When Cl substituting for Cu at the coincidence interface of Al-terminated θ-CuAl2(001) with two sheets of graphene (most stable site, one solute atom per 1.08 nm², matched at 3:20 surface cells, rotated by 15°, graphene strained by 3.5% and -0.4%) is calculated with r2SCAN+rVV10 (remark: an idealized interface, with no sites tried inside the graphene), the minimum Cl-Al distance from the solute is 2.34 Å, the minimum Cl-C distance from the solute is 2.94 Å and the Voronoi volume V_V of solute Cl is 21.9 Å3.

When Cl substituting for Cu at the Σ5 (310)[001] symmetric tilt grain boundary in θ-CuAl₂ (most energetically favourable site, 1 impurity atom per 0.91 nm²) is calculated with r²SCAN, the minimum Cl-Al distance from the solute is 2.33 Å, the minimum Cl-Cu distance from the solute is 2.42 Å and the Voronoi volume V_V of solute Cl is 16.6 Å3.

When Cl at the coincidence boundary between Cu (111) and hexagonal wurtzite AlN (0001) terminated by Al (minimum-energy site, areal solute density 1/0.72 nm⁻², commensurate 13:9 surface cells, θ = 13.9°, ε(AlN) = -2.2%, -2.2%) is calculated with r²SCAN (remark: an idealized interface, with no sites tried inside the AlN), the minimum Cl-Al distance from the solute is 2.24 Å, the minimum Cl-Cu distance from the solute is 2.62 Å, the Bader partial charge of the Cl impurity atom is -0.78 e and the Voronoi volume V_V of solute Cl is 15.0 Å3.